ωB97M-V/C-PCM//B3LYP-D4 gives the HF/H$_3$O⁺ pathway for Si–O cleavage of the SiO_xN_y model cluster Si(NHSiH$_3$)$_2$(OH)-OSiH$_3$ in water (microsolvated by 3 additional H2O, c(preassociated etchant) = 1 mol/L, associative path) (remark: this method missed its lab check) a relative Gibbs energy of the pre-reactive complex (25 °C, separated reactants as zero) of 7.4 kJ mol⁻¹, a G$_{rel}$ of the Si–F bond-forming, H-transfer transition state TS1 (25 °C, zero at separated reactants) of 22.2 kJ mol⁻¹, a ΔG of the first intermediate (adduct) vs. separated reactants at 25 °C of -14.4 kJ mol⁻¹, a ΔG‡(TS2, H transfer) measured from the separated reactants at 25 °C of -1.0 kJ mol⁻¹, a Gibbs free energy of the second intermediate (adduct) relative to the separated reactants at 25 °C of -41.0 kJ mol⁻¹ and a free-energy change at 25 °C on going from the isolated reactants to the third transition state (formation of the Si-O bond) of -24.2 kJ mol⁻¹. ωB97M-V//r2SCAN+rVV10 predicts that the reaction Al* + SiCl4(g) → [1 Si in Al's place, with 1 Cl adsorbed]* + AlCl3(g) at a top Al atom (originally bonded to 3 O) on bare amorphous Al2O3 (1.11 nm² cell) (remark: not checked against measurements; one patch of a glass that a learned potential made) has a conversion reaction energy of -1.41 eV. B2GP-PLYP-D3(BJ)//ωB97X-D3(BJ) predicts that the gas-phase dissociative ionization e⁻ + BCl2(NH3) → BCl(NH3) + Cl⁺ + 2 e⁻ (remark: not checked against measurements) has a 0 K thermochemical threshold energy of 17.24 eV. r2SCAN+rVV10 predicts that a Cl atom (bonded to 3 Ru of the surface) of the adsorbed product of the step HfCl4 → HfCl3* + Cl* on bare Ru(0001) (coverage 0.99 per nm²) (remark: the product may have lower forms) has a length of the Cl-Ru bond to the substrate of 2.47 Å and a height above the topmost non-hydrogen atom of the adsorbate-free surface of 1.9 Å. PBE0-D3(BJ) predicts that the gas-phase reaction AlH2Br → AlH + HBr (remark: not checked against measurements) has a reaction enthalpy at 298 K of 278.0 kJ mol⁻¹ and an entropy of reaction, ΔS$_{rxn}$ (T = 298 K, P = 1 bar) of 121 J/(mol K). ωB97M(2)//PBE0-D3(BJ) predicts that the gas-phase reaction Al(CH3CH(CH2)CH3)2(dmap) → AlH(CH3CH(CH2)CH3)(dmap) + CH3C(CH2)CH3 (dmap: 1-dimethylamino-2-propoxide) (remark: the same calculation in ωB97M-V missed its lab check on main-group barriers) has an activation enthalpy ΔH‡ at 298 K, one step of 176.1 kJ mol⁻¹. binary-encounter-Bethe (BEB) theory on Hartree-Fock orbitals with an ωB97M-V threshold gives gaseous TaOF2 (name: difluorooxotantalum) (remark: not checked against measurements; Hartree-Fock's electronic state may differ from DFT's) a total ionisation cross section σ$_{ion}$ for 70 eV electrons of 6.58 Å², a total ionisation cross section σ$_{ion}$ for 100 eV electrons of 6.91 Å², a total ionisation cross section σ$_{ion}$ for 200 eV electrons of 6.18 Å², a total ionisation cross section σ$_{ion}$ for 500 eV electrons of 4.00 Å² and a total ionisation cross section σ$_{ion}$ for 1000 eV electrons of 2.53 Å². dielectric-dependent r2SCAN hybrid on r2SCAN geometries predicts that Cr on Ga's site at the threading edge (a-type) dislocation in GaN in P63mc (Burgers vector 1/3⟨11-20⟩, line along [0001], glide plane (1-100), core structure: 5/7 ring, one defect per 10.4 Å of line) (remark: the same calculation in r2SCAN missed its lab check in Si) has a binding energy of the defect to the dislocation, positive for attraction, Fermi level 51% of the way from VBM to CBM, charge state 0 at the core vs +1 in the bulk of 0.69 eV. optB88-vdW//r2SCAN+rVV10 gives the reaction Ge-H* + GeCl4 → Ge-Cl* + GeHCl3 on Ge(100)-(2×1), with one H on each dimer atom (1.28 nm² cell) (remark: not checked against measurements) an E(adsorbed products) − E(separated reactants) of -0.76 eV, a ΔE, separated reactants → separated products of -0.34 eV and a desorption energy E$_{des}$ of the gas-phase product of 0.42 eV. PBEsol (partly with r2SCAN force constants) + T-matrix and Boltzmann transport predicts that interstitial W in wurtzite AlN in P63mc (neutral, averaged over directions) (remark: the same calculation in r2SCAN missed its lab check; rough, as it's largely extrapolated to long waves; from a small supercell, whose images affect the defect strongly) has a phonon thermal conductivity at room temperature and a defect density of 1 × 10²¹ cm⁻³ of 19.2 W/mK. PBE0-D3(BJ) on r2SCAN+rVV10 geometries predicts that the reaction Si-O + HCl → Si-Cl + H-O of one molecule with one Si-O bond in 7 at.% F-doped silica glass (SiOF) modeled as Si$_{36}$F$_8$O$_{68}$ (site selected as typical, Si–O distance 1.6 Å, first shell of 3 O and 1 F for the attacked Si and 2 Si for the leaving O, Si–O–Si = 136°) (remark: the same calculation in r2SCAN+rVV10 missed its lab check on reaction energies; the glass is a bond-switching model) has an energy of the product minus that of the free molecule plus the empty glass of 0.67 eV. DFT (r2SCAN) predicts that wurtzite Ga$_{0.75}$Sc$_{0.25}$N alloyed with B at 8.33% of the cation sites (0 GPa, Ga$_{32}$Sc$_{12}$B$_4$N$_{48}$ quasirandom supercell, single configuration) (remark: not checked against measurements) has an electromechanical coupling coefficient k_t² of 6.6 %. hybrid DFT (HSE06) gives antisite O on the N sublattice next to the N vacancy in sinoite (disilicon dinitride oxide) (charge +1, spin 1/2, about C1 symmetry, nucleus: O with 2 Si at 1.70 to 1.71 Å, part of the defect, 4.61 Å from the atom with the most spin) (remark: this charge is never the stable one) a p-orbital spin population in the atom's PAW sphere of 0.016 electrons. hybrid DFT (HSE06) predicts that the O self-interstitial next to the O self-interstitial in monoclinic hafnia (most favourable atomic arrangement for each defect charge) (remark: the supercell may bias an open shell's anisotropy; not checked against measurements) has a change in charged-state formation energy at E$_F$ = VBM, q = +1, hydrostatic ΔV/V = -1.5% of 177 meV, a change in charged-state formation energy at E$_F$ = VBM, q = +1, hydrostatic ΔV/V = +1.5% of -171 meV, a formation enthalpy change of the defect in charge state +1 with -2% equibiaxial strain in the (001) plane, Fermi energy at the valence-band edge of 202 meV, a formation enthalpy change of the defect in charge state +1 with +2% equibiaxial strain in the (001) plane, Fermi energy at the valence-band edge of -206 meV, a formation energy relative to the unstrained crystal at -1% strain under [100] uniaxial stress, charge +1, Fermi energy at the valence band edge of 12 meV and a formation energy relative to the unstrained crystal at +1% strain under [100] uniaxial stress, charge +1, Fermi energy at the valence band edge of -6 meV. r2SCAN-D4//ωB97X-D3(BJ) predicts that the gas-phase dissociation AlH2(iPr) → AlH(iPr) + H (remark: not checked against measurements) has a bond dissociation energy D_0 of 3.39 eV. rev-vdW-DF2 gives the band of the Ge-H stretch of GeH bonded to Ge and two Si (2 modes per cell) at the reacting site after the step H* + H* → H2(g) (with one atom from each of two neighbouring top atoms that aren't dimerised (GeH-H and GeH-H); each site atom also has an outer H) on H-covered Si(001)-2×1 (2.4 nm² cell) (remark: not checked against measurements; the product may have lower forms) an absolute IR intensity A per cell (E-field perpendicular to the surface) of 50 km/mol. CCSD(T)//ωB97X-D3(BJ) gives the gas-phase dissociation SiH3Et → SiH3 + C2H5 (remark: not checked against measurements) a bond dissociation energy D_0 of 3.57 eV. transition-state theory on r2SCAN-D4//PBE0-D3(BJ) with Lindemann falloff predicts that the gas-phase reaction CH3CHCCCH2 → CH3CCCCH + H2 (remark: the same calculation in ωB97M-V missed its lab check on main-group rates) has a log₁₀ of the unimolecular rate constant k$_{uni}$ (s⁻¹) at 300 °C in 100 Pa of N$_2$ of -16.5. HISS gives a near-interface Si dangling bond with two O and one Si back-bonds at SiO$_2$ on Si(110) (depth 1.4 Å in a-SiO$_2$ from interface 1, Fermi level at the Si valence-band maximum, referenced to H$_2$ molecules) (remark: one site in one model; not checked against measurements) a defect formation energy with the hydrogen-passivated site as the starting structure, charge +1 of 0.86 eV, a defect formation energy with the hydrogen-passivated site as the starting structure, charge 0 of 1.63 eV and a defect formation energy with the hydrogen-passivated site as the starting structure, charge -1 of 3.55 eV. DFT (r2SCAN) predicts that an In atom (bonded to 6 O; to 5 O without the defect; 4.00 Å from the defect) at interstitial H (charge -1; as a hydroxyl; nearest metals In at 2.6 Å, In at 2.8 Å, Ga at 2.9 Å, Ga at 3.0 Å and Ga at 3.4 Å) in amorphous oxide of In and Ga in the atomic ratio 1:2 (remark: such values missed their lab check, which had only other elements; a learned potential made the glass; metals trap two of the electrons, and in HSE06 such forms are almost never as stable as charge +1) has a C_Q(¹¹⁵In) of -233 MHz and an EFG tensor asymmetry of 0.56. HSE06 on r2SCAN geometries gives a Ga atom (bonded to 4 O at 1.82 to 1.85 Å) in amorphous mixed oxide of indium, gallium and zinc in the atomic proportions 1:2:1 (quenched, defect-free, sample ID 2) (remark: such values missed their lab check; a learned potential made the glass) a ⁷¹Ga quadrupole coupling constant (C_Q) of -5.9 MHz. BEEF-vdW on rescaled rev-vdW-DF2 geometries gives the Mg_Ir defect 0.6 Å beneath the Si-terminated (011) surface of IrSi (c > a > b cell setting, Mg does not stay on the site when relaxed) (remark: the same calculation in rev-vdW-DF2 missed its lab check on pure metals) a substitutional energy of Mg at the Ir site (μ_Mg and μ_Ir from the pure solids) of 0.34 eV and an impurity segregation energy, E(this site) − E(same site type 3.5 Å deep) of -0.41 eV. ωB97X-D3(BJ) predicts that gaseous ZnH(OMe)⁺ (doublet, cation of: hydrido(methoxo)zinc) has a distance from central Zn to ligand H of 1.502 Å, a Zn–O distance of 1.941 Å and a H–Zn–O valence angle of 179 degrees. r2SCAN+rVV10 gives a full inhibitor layer of (dimethylamino)dimethyl(octyl)silane (bound by SiMe2(nOct)(NMe2) → SiC12H28N* + ½ H2) on Mo (110), bare (supercell area 1.54 nm², surface density 2.6 molecules per nm²) a work function Φ of 2.56 eV. transition-state theory on HSE06-D3(BJ)//r2SCAN+rVV10 gives the reaction O-H* + Hf(OtBu)4 → O-Hf(OtBu)3* + tBuOH (Hf(OtBu)4 = tetrakis(tert-butoxo)hafnium) on a-Ta$_2$O$_5$ (4.7 OH/nm²) (surface cell area 1.27 nm², p = 10 Pa) (remark: r2SCAN+rVV10 missed its lab check on sticking probabilities; a higher saddle may lie on the way; a lower path may exist; crowded by its periodic images; one patch of a glass that a learned potential made; the slab has a lower form) a log10(r$_{net}$ / s⁻¹) per site at 150 °C, competing reactions neglected of 4.1, a log10(r$_{net}$ / s⁻¹) per site at 250 °C, competing reactions neglected of 4.0, a log10(r$_{net}$ / s⁻¹) per site at 350 °C, competing reactions neglected of 4.0 and a log10(r$_{net}$ / s⁻¹) per site at 450 °C, competing reactions neglected of 4.0. DFT-PBEsol predicts that the [1-10]-oriented step edge on the (110) face of tungsten disilicide (C11b structure, unreconstructed, one layer high, from the vicinal (2 2 -1) surface with terraces 15.6 Å wide, lowest-energy edge termination in PBEsol at midway chemical potentials, whose least coordinated atom is Si with 5 neighbours, with 1 more Si atom per period than the crystal and its terraces would have, for the Si atom with 5 neighbours within 3.13 Å) has a displacement u$_⊥$ from the bulk lattice site (normal to the vicinal plane, positive outwards) of -0.19 Å and an average bond length change relative to bulk of -1.6 %. ωB97M-V/SMD//B3LYP-D4 gives GeF$_3$–SiH$_3$ + H2O (aqueous Ge–Si cleavage, SiGe cluster model) (3 additional explicit water molecules, pure water, associative mechanism) (remark: this method missed its lab check; ωB97M-V's barriers for Ge and SiGe are far above those from measured etch rates) a gas-phase electronic term ΔE‡_gas of the Gibbs energy of activation at 25 °C of 185.6 kJ mol⁻¹, an implicit solvation contribution to the free energy barrier at 25 °C of -35.9 kJ mol⁻¹, a zero-point energy contribution to the Gibbs free energy of activation at 25 °C of -5.6 kJ mol⁻¹, a thermal enthalpy term in the activation free energy at 25 °C of -1.0 kJ mol⁻¹ and a −TΔ‡S (25 °C) of 47.4 kJ mol⁻¹. DFT-PBEsol gives a Sr-for-Ga substitution in cubic gallium arsenide (net charge -1, off-centre Sr in the optimised geometry) (remark: from a small supercell, whose images affect the defect strongly) a Sr–As distance for the 3 nearest As atoms among the neighbors of Sr and of its initial site of 2.89 Å and a d(Sr–As) for the 4th closest As atom among the neighbours of Sr and of its initial site of 2.92 Å. scalar-relativistic r2SCAN gives the vanadium–osmium neutral-atom pair in isolation (lowest-energy spin-unrestricted solution found) an expectation value of S² at a separation of 0.3 Å of 8.77, an expectation value of S² at a separation of 0.35 Å of 8.76, an expectation value of S² at a separation of 0.4 Å of 0.76, an expectation value of S² at a separation of 0.45 Å of 3.76, an expectation value of S² at a separation of 0.5 Å of 3.76 and an expectation value of S² at a separation of 0.6 Å of 3.76. r2SCAN+rVV10 gives the reaction Si-O + HF → Si-F + H-O of one molecule with one Si-O bond in MgSiO$_3$ in non-crystalline form (at a representative 1.61 Å Si–O bond, with the attacked Si coordinated by 4 O, and the leaving O by 2 Si and 1 Mg at 126° and 130° to that bond) (remark: this method missed its lab check on reaction energies; a learned potential made the glass; other bonds change too; the search is unsure in glasses with a metal; the attacked bond doesn't fully break) a Gibbs free energy of reaction at 25 °C with each gas at 1 bar of 0.56 eV, a Gibbs free energy of reaction at 400 °C with each gas at 1 bar of 1.14 eV and a Gibbs free energy of reaction at 900 °C with each gas at 1 bar of 1.90 eV. PBEsol ΔSCF on r2SCAN geometries predicts that a Mo atom (bonded to 14 Mo at 2.71 to 3.17 Å; 4.4 Å into the electrode from the electrode's outer plane) in a stack of amorphous Al2O3 between Mo(110) electrodes (remark: atoms' shifts narrowly missed their lab check; one small model of the interface; the stack has a lower, rebuilt form) has a Fermi-level-referenced Mo 3d5/2 binding energy (calibrated with one measured line) of 228.14 eV, a relative Mo 3d binding energy (mean line inside the electrode set to zero) of 0.01 eV, an initial-state contribution to the Mo 3d core-level shift relative to the mean line inside the electrode of 0.01 eV and a final-state contribution to the Mo 3d core-level shift relative to the mean line inside the electrode of 0.00 eV. a collision-limit estimate on ωB97M-V//PBE0-D3(BJ) gives the gas-phase reaction Pt(tfac)2 → Pt(tfac) + tfac (tfac: trifluoroacetylacetonato) (remark: not checked against measurements) a log10 k$_∞$ (s⁻¹), upper bound, 200 °C of -27.7, a log10 k$_∞$ (s⁻¹), upper bound, 300 °C of -18.9 and a log10 k$_∞$ (s⁻¹), upper bound, 400 °C of -12.7.